Calculations on vanadium aluminum carbide MAX phase in P63/mmc with DFT (PBEsol) yield a density of states within about 0.4 eV of the Fermi level of 0.540 states/eV per atom. With PBEsol+SOC, we obtain for NbMnIrAl in F-43m a density of states within about 0.2 eV of the Fermi level of 0.116 states/eV per atom. With DFT (r2SCAN), we obtain for Hf2Sn in I4/mcm a lattice constant a of 6.873 Å and a lattice constant c of 5.584 Å. Calculations on Rb2CaZnF6 in Fm-3m with hybrid DFT (HSE06) yield a computed widest gap near the Fermi level of 7.928 eV and a computed gap between filled and empty levels of 7.928 eV. Calculations on As substituting for O (As_O) in delafossite CuO2Sc in R-3m (7.14% As doping) with LC-ωPBE yield a computed gap between filled and empty levels of 5.462 eV, a net spin moment of the cell of 1 μB and a largest spin moment on one atom of 0.272 μB. Calculations on the Ag6CaY2(10-10) surface in P6/mmm (thickness t = 7.0 Å) with r2SCAN+SOC yield a work function of 3.80 eV. Calculations on the (10-10) surface of PdSn in P63/mmc (3.5 Å film) with HISS (remark: doubtful) yield a work function of 4.54 eV. Calculations on BiCu4In2Sn in Pmm2 with MACE-MPA-0 (machine-learned potential) yield a bulk modulus of 65 GPa. With hybrid DFT (HSE06), we obtain for a neutral In-on-P antisite (site 5 of 6) in InGaAl4P6 in P3m1 (36-atom cell) (remark: doubtful: the moment doesn't fit the electron count, so bands are partly filled on this k-mesh) a computed widest gap near the Fermi level of 0.580 eV, a computed gap between filled and empty levels of 0.000 eV, a net spin moment of the cell of 1 μB and a largest spin moment on one atom of 0.185 μB. Calculations on Cu6PdPt5 in P2/m with DFT (PBEsol) yield a volume of 13.2 Å³/atom. With DFT (r2SCAN), we obtain for the HfMg3Ni4(110) surface in P4/mmm (thickness t = 4.3 Å) a mean distance to the nearest neighbour of 2.487 Å, a distance between the film's outermost nuclei of 3.136 Å and a shortest distance between two atoms of 2.451 Å. Calculations on O substituting for F (O_F) in F6Fr2NaTl in Fm-3m (4.17% O doping) with hybrid DFT (HSE06) yield a computed gap between filled and empty levels of 3.622 eV, a net spin moment of the cell of 1 μB and a largest spin moment on one atom of 0.769 μB. With DFT (PBEsol), we obtain for vanadium substituting for Cr (site 2 of 2) in Cr4LaSe8 in R-3m (1 of 8 replaced) a density of states within about 0.4 eV of the Fermi level of 0.353 states/eV per atom, a spin polarisation near the Fermi level of 81.32 %, a net spin moment of the cell of 21.02 μB and a largest spin moment on one atom of 2.811 μB. With LAK, we obtain for a neutral vacant Mg site (Va_Mg) (7-fold site) in AsCaMg2Sb in P3m1 (45-site supercell, all Δμ = 0 relative to the elemental phases) (remark: doubtful: it includes the strain energy of another functional's geometry) a formation energy of 2.46 eV. Calculations on the HgKSe(001) surface in C2/m (thickness t = 7.2 Å) with HSE06@PBE yield a computed smallest direct gap of 1.727 eV. Calculations on Ta5VSi2 in P-4m2 with DFT (r2SCAN) yield a density of 13.12 g/cm³, a mean distance to the nearest neighbour of 2.585 Å, a lattice constant a of 5.071 Å, a lattice constant c of 4.978 Å, a mean distance from V to its 14 nearest neighbours of 2.931 Å and a mean distance from Ta to its 14 nearest neighbours of 2.928 Å. Calculations on FeHf2Mn3 in P63/mmc with PET-OMat-S (machine-learned potential) yield an elastic constant C44 of 61.97 GPa, a Poisson's ratio (Hill average) of 0.348, a longitudinal speed of sound in a polycrystal of 4.488 km/s, a transverse speed of sound in a polycrystal of 2.168 km/s and an elastic Debye temperature of 302.1 K. With rev-vdW-DF2, we obtain for W substituting for Sc (W_Sc) in Rh2ScZr in P4/mmm (1 of 8 replaced) a density of states within about 0.4 eV of the Fermi level of 0.692 states/eV per atom. With DFT (r2SCAN), we obtain for the (100) surface of LaIrZn in Pnma (10.6 Å film) a density of states within about 0.2 eV of the Fermi level of 0.526 states/eV per atom. Calculations on a neutral vacant Al site (Va_Al) in ordered In0.25Ga0.5Al0.25P in P3m1 (32-site supercell, all Δμ = 0 relative to the elemental phases) with DFT (r2SCAN) yield a formation energy of 4.94 eV. Calculations on AlAsGa2In3N5 in Cm with PET-OMat-S (machine-learned potential) yield a bulk modulus of 110 GPa. Calculations on Pd2F5 in P-1 with DFT (PBEsol) yield a density of states within about 0.4 eV of the Fermi level of 0.497 states/eV per atom. With AM05, we obtain for ordered FeCoPd2As0.5P1.5 in Fmm2 (remark: doubtful: it includes the strain energy of another functional's geometry) a formation energy of -0.59 eV/atom. With AM05, we obtain for Lu substituting for Y (Lu_Y) in AlCSc2Y in P4/mmm (1 of 8 replaced) (remark: doubtful: the average over energy may be far from the value at the Fermi level itself, and can even change the other way) a density of states within about 0.4 eV of the Fermi level of 0.453 states/eV per atom.